LAK on r2SCAN geometries run on amorphous oxide with a metal composition of In:Ga:Zn = 3:1:1, O atom (bonded to 3 In and 1 Zn; 3.67 Å from the defect) at an O vacancy holding one H (charge +1; as H on metal; the missing O was bonded to 2 In and 2 Zn; nearest metals Zn at 2.0 Å, In at 2.1 Å, In at 2.4 Å, Zn at 2.6 Å and Zn at 3.1 Å) (remark: such values missed their lab check; a learned potential made the glass) finished: oxygen-17 quadrupolar coupling C_Q = -1.81 MHz
r2SCAN run on amorphous InGaZnO4 of low density (4.75 g/cm³), O atom (of a hydroxyl; neighbours Ga at 1.96 Å (which has 4 O), In at 2.20 Å (6 O), In at 2.49 Å (6 O); H at 0.982 Å; 0.98 Å from the defect) at interstitial H (charge +1; as a hydroxyl; nearest metals Zn at 2.4 Å, Ga at 2.5 Å, Ga at 2.6 Å, In at 2.8 Å and In at 3.0 Å) (remark: such values missed their lab check; a learned potential made the glass; includes a lasting rearrangement of the glass) finished: oxygen-17 quadrupolar coupling C_Q = -5.20 MHz, electric-field-gradient (EFG) asymmetry η = 0.71
r2SCAN run on amorphous InGaO_x (In/Ga = 1/5), O atom (bonded to 3 Ga at 1.86 to 2.18 Å), sample 2, generated by quenching, no defect introduced (remark: such values missed their lab check; a learned potential made the glass) finished: oxygen-17 quadrupolar coupling C_Q = 4.86 MHz, electric-field-gradient (EFG) asymmetry η = 0.72
LAK on r2SCAN geometries run on amorphous In-Ga-Zn oxide (In:Ga:Zn = 10:1:1), O atom (bonded to 3 In; 3.95 Å from the defect) at interstitial H (charge +1; as a hydroxyl; nearest metals In at 2.6 Å, In at 2.7 Å, In at 2.8 Å, Ga at 3.0 Å and In at 3.2 Å) (remark: such values missed their lab check; a learned potential made the glass) finished: oxygen-17 quadrupolar coupling C_Q = 5.29 MHz
HSE06 on r2SCAN geometries run on amorphous In-Ga-Zn oxide (In:Ga:Zn = 2:1:1), O atom (bonded to 2 In, 1 Ga and 1 Zn at 1.82 to 2.26 Å), defect-free, quenched sample 4 (remark: such values missed their lab check; a learned potential made the glass) finished: oxygen-17 quadrupolar coupling C_Q = 4.64 MHz
r2SCAN with semicore states run on amorphous In-Zn oxide (In:Zn = 1:1), O atom (bonded to 2 In and 2 Zn at 2.01 to 2.23 Å), defect-free, quenched sample 2 (remark: such values missed their lab check; a learned potential made the glass) finished: oxygen-17 quadrupolar coupling C_Q = -3.24 MHz
HSE06 on r2SCAN geometries run on amorphous oxide with a metal composition of In:Ga:Zn = 5:1:3, O atom (bonded to 3 In; 2.92 Å from the defect) at an O vacancy holding one H (charge -1; as H on metal; the missing O was bonded to 3 In and 1 Zn; nearest metals In at 1.7 Å, Zn at 2.1 Å, In at 2.5 Å, In at 2.6 Å and In at 3.4 Å) (remark: such values missed their lab check; a learned potential made the glass; it may ionize in a larger cell; metals trap two of the electrons, and in HSE06 such forms are almost never as stable as charge +1) finished: oxygen-17 quadrupolar coupling C_Q = 4.96 MHz
r2SCAN run on am-Ga₂O₃, O atom (bonded to 3 Ga at 1.82 to 1.95 Å) (the higher in coupling of 2 such), sample 2, generated by quenching, no defect introduced (remark: such values missed their lab check; a learned potential made the glass) finished: oxygen-17 quadrupolar coupling C_Q = 5.81 MHz, electric-field-gradient (EFG) asymmetry η = 0.31